compound  case  method  remark  result
a-SiO2 (4.1 OH/nm²)  reaction O-H* + Mo(PhEt)2 → O-Mo(PhEt)(PhEt·H)* (Mo(PhEt)2 = bis(ethylbenzene)molybdenum) at a full inhibitor layer of butylphosphonic acid (bound by BuPO3H2 + OH* → PC4H10O3* + H2O; 3.4 per nm²), cell footprint 1.45 nm², gas pressure set to 10 Pa  transition-state theory on r2SCAN+rVV10  not checked against measurements; a higher saddle may lie on the way; a spectator ligand has slipped on or left its metal; an unconfirmed saddle; one patch of a glass that a learned potential made; the slab has a lower form; with estimated vibrations  lg(A/s⁻¹) for the forward reaction of the adsorbed reactant, T = 250 °C 12.7
amorphous Si3N4 with surface densities of 4.3 NH2 and 4.3 NH per nm²  reaction N-H* + Ru(PhEt)(Et-chd) → N-Ru(Et-chd)(PhEt·H)* (Ru(PhEt)(Et-chd) = (1-ethyl-1,4-cyclohexadiene)(ethylbenzene)ruthenium), cell footprint 1.16 nm², gas pressure set to 10 Pa  transition-state theory on r2SCAN+rVV10  this method missed its lab check on sticking probabilities; a lower path may exist; crowded by its periodic images; its edge-sharing tetrahedra may be unusually reactive; one patch of a glass that a learned potential made; the adsorbed and transition states count from slightly different forms of the surface; the reference surface relaxed to a lower form; the slab has a lower form; with estimated vibrations  lg(A/s⁻¹) for the forward reaction of the adsorbed reactant, T = 250 °C 11.6; log10(k/s⁻¹) from the adsorbed state at 250 °C -6.2
bare Ru(0001) surface  reaction HfCp(OMe)3 → Hf(C5H5)(OMe)2* + OMe* (HfCp(OMe)3 = (cyclopentadienyl)trimethoxohafnium) at a full inhibitor layer of butanethiol (bound by BuSH → C4H9S* + ½ H2; 5.7 per nm²), less one molecule per cell,, cell footprint 1.57 nm², gas pressure set to 10 Pa  transition-state theory on r2SCAN+rVV10  not checked against measurements; from a constrained structure, not a true saddle; with estimated vibrations  lg(A/s⁻¹) for the forward reaction of the adsorbed reactant, T = 250 °C 9.1; log10(k/s⁻¹) from the adsorbed state at 250 °C -23.5
bare W(110) surface  reaction HfCp(NMe2)3 → Hf(C5H5)(NMe2)2* + NMe2* (HfCp(NMe2)3 = (cyclopentadienyl)tris(dimethylamido)hafnium) at a full inhibitor layer of pyrrole (bound by pyrrole → C4H4N* + ½ H2; 4.7 per nm²), less one molecule per cell,, cell footprint 1.48 nm², gas pressure set to 10 Pa  transition-state theory on r2SCAN+rVV10  not checked against measurements; from a constrained structure, not a true saddle; the inhibitors move aside, over an unknown barrier; with estimated vibrations  lg(A/s⁻¹) for the forward reaction of the adsorbed reactant, T = 250 °C 8.2; log10(k/s⁻¹) from the adsorbed state at 250 °C -18.1
bare Cu(111) surface  reaction RuO4 → RuO4* (between the inhibitors) at a full inhibitor layer of butylamine (bound by BuNH2 → C4H10N* + ½ H2; 6.1 per nm²), cell footprint 1.48 nm², gas pressure set to 10 Pa  transition-state theory on r2SCAN+rVV10  not checked against measurements; from a constrained structure, not a true saddle; the adsorbed precursor is ionized, so this holds only at about one per cell; the top may be a constrained point on the way into the layer; with estimated vibrations  lg(A/s⁻¹) for the forward reaction of the adsorbed reactant, T = 250 °C 12.1; log10(k/s⁻¹) from the adsorbed state at 250 °C -0.4
a-HfO2 (6.7 OH/nm²)  reaction HfCl4 → HfCl3* + Cl* at a full inhibitor layer of butanethiol (bound by BuSH + OH* → C4H9S* + H2O; 3.3 per nm²), cell footprint 1.19 nm², gas pressure set to 10 Pa  transition-state theory on r2SCAN+rVV10  not checked against measurements; an unconfirmed saddle; one patch of a glass that a learned potential made; with estimated vibrations  lg(A/s⁻¹) for the forward reaction of the adsorbed reactant, T = 250 °C 12.7; log10(k/s⁻¹) from the adsorbed state at 250 °C 5.7
a-Al2O3 (7.2 OH/nm²)  reaction PhPO3H2 → C6H6O3P* + H* (by O-H scission; PhPO3H2 = phenylphosphonic acid), cell footprint 1.11 nm², gas pressure set to 10 Pa  transition-state theory on r2SCAN+rVV10  this method missed its lab check on sticking probabilities; a lower path may exist; includes a surface proton's move; one patch of a glass that a learned potential made; other bonds change too; the slab has a lower form; with estimated vibrations  lg(A/s⁻¹) for the forward reaction of the adsorbed reactant, T = 250 °C 14.3; log10(k/s⁻¹) from the adsorbed state at 250 °C 5.5